Calculated properties

Within rev-vdW-DF2, selenium at the sulfur position (SeS) (site 3 of 8) in niobium tungsten sulfide NbWS4 (#160) (on 1 of 24 sublattice sites) is found to have a DOS near EF (about ±0.4 eV) of 0.366 states/eV per atom.
Within DFT (r2SCAN), the Mg-Pd-Al compound Mg3Pd12Al (#123) is found to have a DOS near EF (about ±0.4 eV) of 0.788 states/eV per atom.
A neutral vacant rhodium site (VRh) in Mg-Rh-Au-Cu compound Mg4Rh2AuCu (#166) (32-atom supercell) was studied in DFT (PBEsol), where its DOS near EF (about ±0.4 eV) equals 0.400 states/eV per atom.
A neutral vacant titanium site (VTi) (site 1 of 2) in hafnium titanium niobium nitride HfTi2NbN4 (#99) (32-atom supercell) was studied in r²SCAN+SOC, where its DOS near EF (about ±0.4 eV) equals 0.375 states/eV per atom.
LaTa2Si2C (#123) was studied in r²SCAN-L, where its DOS near EF (about ±0.4 eV) equals 0.530 states/eV per atom.
W substituting for Zr (8-fold site) in Zr5MnSb3 (P63/mcm) (1 in 20) was studied in r²SCAN+rVV10, where its DOS near EF (about ±0.4 eV) equals 0.653 states/eV per atom, its spin polarization near EF equals -9.72 %, its total magnetization of the cell equals 10.16 Bohr magnetons and its highest spin moment of any atom equals 3.296 Bohr magnetons.
the Sc-Ir-Cu-In compound Sc4IrCu2In (#12) was studied in HISS+SOC, where its DOS near EF (about ±0.4 eV) equals 0.439 states/eV per atom.
Within hybrid DFT (HSE06), Rh substituting for Co (site 2 of 3) in Ti3IrCo2 (P-3m1) (1 in 12) is found to have a DOS near EF (about ±0.4 eV) of 0.371 states/eV per atom, a spin polarization near EF of 57.32 %, a total magnetization of the cell of 15.68 Bohr magnetons and a highest spin moment of any atom of 1.845 Bohr magnetons.